First-principles data

When Au$_{2}$Ir$_{3}$Te$_{9}$ (Cmcm) is calculated with RPBE (remark: on (001)), the DFT-RPBE potential of zero charge (pzc) is 0.14 V and the EDL capacitance calculated with the RPBE functional is 14.0 μF/cm².

When AgMgPS$_{4}$ (Pna2$_{1}$) is calculated with HSE06, the theoretical smallest valence-to-conduction band separation at the same k-point is 3.17 eV.

We ran the study of adsorption in HSE06 (starting from r2SCAN+rVV10's structures) on the (010) surface of Zn2SnGeN4 (Pmn21) and found that its HSE06-calculated oxygen adsorption energy ΔE_O is 2.68 eV, its HSE06-calculated sulfur adsorption energy ΔE_S is 0.36 eV and its E$_{ads}$(O) − E$_{ads}$(S) (HSE06) is 2.32 eV.

When the (02-21) surface of Pt2BP7F24 (R3m) is calculated with r2SCAN+rVV10, the surface energy γ is 0.1 J/m².